First-principles data

cubic Cu5 Sc1 [F-43m] by DFT-r2SCAN → heat of formation -0.17 eV/atom
cubic Cl6 In2 Li1 Sc1 [Fm-3m] by r2SCAN+rVV10 → ρ$_{calc}$ 3.36 g/cm3, signed distance to the hull of all other phases (positive above) 5 meV/atom, cohesive energy per atom 3.74 eV/atom
tetragonal Lu2 Pb2 Tl1 [P4/mbm] by DFT-r2SCAN → volume 27.9 Å³/atom
cubic I1 Ir1 Te1 [F-43m] by r2SCAN+rVV10 → heat of formation -0.22 eV/atom
orthorhombic Eu1 Ge1 [Cmcm] by r2SCAN+rVV10 → volume 25.7 Å³/atom
cubic ferric fluoride [Im-3] by DFT-HSE06 → calculated direct band gap 5.56 eV, ρ$_{calc}$ 3.33 g/cm3; vs experimental value: FeF3 (hexagonal): density 3.52 g/cm³
monoclinic Na1 O5 Sc1 V3 [P2/m] by r2SCAN+U → heat of formation -2.54 eV/atom
Rb2AgGaBr6 [I4/m] by DFT-HSE06 → calculated direct band gap 1.47 eV